When NH3* + Br* → NH2* + HBr* on the Si-terminated (10-11) surface of hexagonal MoSi2 is calculated with harmonic transition-state theory on RPBE//rev-vdW-DF2, the lg(k_rev/s⁻¹) at 300 °C, site-normalised, unit coverages is 7.1.

When the reaction C2H5* → CH3* + CH2* on Si-terminated tetragonal WSi2(112) is calculated with harmonic transition-state theory on r2SCAN+rVV10//rev-vdW-DF2 (remark: the same calculation in rev-vdW-DF2 missed its lab check on barriers; the surface itself rearranges), the lg(k_rev/s⁻¹) at 300 °C, site-normalised, unit coverages is -11.3.

We ran harmonic transition-state theory on rev-vdW-DF2 on H transfer from adsorbed CH3OH to adsorbed acac, giving Hacac* + CH3O*, on Ru(10-15) (Hacac: acetylacetone (enol), acac: acetylacetonate) (remark: this method missed its lab check on barriers) and found that its lg(k_rev/s⁻¹) at 300 °C, site-normalised, unit coverages is 8.9.

We ran harmonic transition-state theory on rev-vdW-DF2 on the surface reaction IrCl_ad → Ir_ad + Cl_ad on Si/Ir(111) (Si precoverage 16.5 atoms nm⁻²) (periodic surface cell of 1.03 square nanometres) (remark: this method missed its lab check on clean surfaces' barriers; the surface itself rearranges; the layer has a lower arrangement that the search missed; the saddle has no imaginary mode on a rigid slab; counts from the reactant's rearranged layer; the top may be too high, as its layer is in a higher form than the reactant's; the layer is metastable) and found that its lg(k_rev/s⁻¹) at 300 °C, site-normalised, unit coverages is 3.8.

When the reaction CH3C(CH3)O* → CH3CCH3* + O* on Si-terminated C49-TiSi2(021) (axes a < c < b) is calculated with harmonic transition-state theory on optB88-vdW//rev-vdW-DF2 (remark: the same calculation in rev-vdW-DF2 missed its lab check on barriers), the lg(k_rev/s⁻¹) at 300 °C, site-normalised, unit coverages is 3.8 and the common logarithm of the reaction probability per molecule striking the surface from the gas at 300 °C is 0.0.

When the surface reaction Mo(PF2)2_ads → Mo(PF2)_ads + PF2_ads over Mo(110) is calculated with harmonic transition-state theory on RPBE//rev-vdW-DF2 (remark: only an estimate, as no saddle converged; a reactant or product has no intact minimum), the lg(k_rev/s⁻¹) at 300 °C, site-normalised, unit coverages is 6.8.

When the elementary step cyclo[C(CH2CH3)(SiI2)CHCHCHCH]* → C5H4Et* + SiI2* on the NiSi(111) surface terminated by both nickel and silicon is calculated with harmonic transition-state theory on RPBE//rev-vdW-DF2 (remark: the surface itself rearranges; a bond is so stretched that an adsorbate may be little more than its pieces), the lg(k_rev/s⁻¹) at 300 °C, site-normalised, unit coverages is 1.5.

We ran harmonic transition-state theory on optB88-vdW//rev-vdW-DF2 on NbBr* dissociation to Nb* and Br* on the Si-terminated NbSi2(10-12) surface (remark: the same calculation in rev-vdW-DF2 missed its lab check on barriers; the surface itself rearranges) and found that its lg(k_rev/s⁻¹) at 300 °C, site-normalised, unit coverages is 10.4.

When the reaction O3* → O2* + O* on Rh(111) precovered with 4.0 Cl per nm² (1.01 nm² cell) is calculated with harmonic transition-state theory on optB88-vdW//rev-vdW-DF2 (remark: the same calculation in rev-vdW-DF2 missed its lab check on clean surfaces' barriers; a stray imaginary mode, so a lower structure may lie near; no saddle was found on the path), the lg(k_rev/s⁻¹) at 300 °C, site-normalised, unit coverages is -6.3 and the log10 of the unblocked reaction probability per gas-surface encounter at 300 °C (no blocking by the layer) is 0.0.

We ran harmonic transition-state theory on RPBE//rev-vdW-DF2 on the elementary step Mo(NH2)Br2* → Mo(HBr)(NH)Br* on β-Mo2N(001) with Mo/N termination (remark: the program warned about an electronic state; only an estimate, as no saddle converged) and found that its log10(k_rev/s⁻¹) at 300 °C is 7.6.

We ran harmonic transition-state theory on rev-vdW-DF2 on the reaction CCHCC* → CHC* + C2* on Al/Co-terminated CoAl(110) (remark: this method missed its lab check on barriers; the program warned about an electronic state) and found that its lg(k_rev/s⁻¹) at 300 °C, site-normalised, unit coverages is 6.3.